Simulation summary

europium dibromide (P-3m1, trigonal); r²SCAN+rVV10; ΔEf: -2.27 eV per atom; vs measured: EuBr2 (tetragonal, P4/n): formation enthalpy -745 kJ/mol
K2NiTeO6 (R3, rhombohedral); r²SCAN+U; ΔEf: -1.35 eV per atom
Y6SbO12 (R-3, rhombohedral); r2SCAN; ΔEf: -3.38 eV per atom
C16H12O11U (P-1, triclinic); r²SCAN+rVV10; ΔEf: -0.77 eV per atom
Ca2BiZnO5 (Cmc21, orthorhombic); r2SCAN; ΔEf: -2.10 eV per atom
Y2Pd4CuP3 (P-4m2, tetragonal); r2SCAN; ΔEf: -0.91 eV per atom
VAuGa (P4/nmm); r2SCAN; ΔEf: -0.20 eV per atom
Au2InBi (R-3m); r2SCAN; ΔEf: -0.08 eV per atom